crystal; symmetry; functional; result
intermetallic CuInGa; P4₂/mmc, #131; r²SCAN; "3d-projected local density of states at the Fermi level per eV per copper atom 0.083; 5s-projected local density of states at the Fermi level per eV per indium atom 0.073; 5p-projected local density of states at the Fermi level per eV per indium atom 0.28; 4s-projected local density of states at the Fermi level per eV per gallium atom 0.090; 4p-projected local density of states at the Fermi level per eV per gallium atom 0.34"
intermetallic Sr₂Au₂Bi; Immm, #71; r2SCAN+rVV10; "4d-projected local density of states at the Fermi level per eV per strontium atom 0.40; 5d-projected local density of states at the Fermi level per eV per gold atom 0.045; 6s-projected local density of states at the Fermi level per eV per bismuth atom 0.056; 6p-projected local density of states at the Fermi level per eV per bismuth atom 0.30"
iron silicide Fe₅Si₃; Im-3m, #229; r²SCAN; "3d-projected local density of states at the Fermi level per eV per iron atom 0.67; 3p-projected local density of states at the Fermi level per eV per silicon atom 0.028"
Mg3Pd12Pt; P4/mmm; r²SCAN; "4d-projected local density of states at the Fermi level per eV per palladium atom 1.24; 5d-projected local density of states at the Fermi level per eV per platinum atom 1.80"
intermetallic LaY₅Al₆; Immm, #71; r²SCAN; "5d-projected local density of states at the Fermi level per eV per lanthanum atom 0.50; 4f-projected local density of states at the Fermi level per eV per lanthanum atom 0.097; 4d-projected local density of states at the Fermi level per eV per yttrium atom 0.43; 3p-projected local density of states at the Fermi level per eV per aluminum atom 0.17"
manganese rhodium iridium oxide MnRhIrO₆; P-31c, #163; r2SCAN+U; "3d-projected local density of states at the Fermi level per eV per manganese atom 0.39; 4d-projected local density of states at the Fermi level per eV per rhodium atom 0.74; 5d-projected local density of states at the Fermi level per eV per iridium atom 0.42; 2p-projected local density of states at the Fermi level per eV per oxygen atom 0.22"
nickel gallium boride Ni₄GaB; Immm, #71; r²SCAN; "3d-projected local density of states at the Fermi level per eV per nickel atom 0.66; 4s-projected local density of states at the Fermi level per eV per gallium atom 0.035; 4p-projected local density of states at the Fermi level per eV per gallium atom 0.30; 2p-projected local density of states at the Fermi level per eV per boron atom 0.23"
intermetallic MnRu₆Al₅; Cmmm, #65; r²SCAN; "3d-projected local density of states at the Fermi level per eV per manganese atom 0.35; 4d-projected local density of states at the Fermi level per eV per ruthenium atom 1.07; 3p-projected local density of states at the Fermi level per eV per aluminum atom 0.16"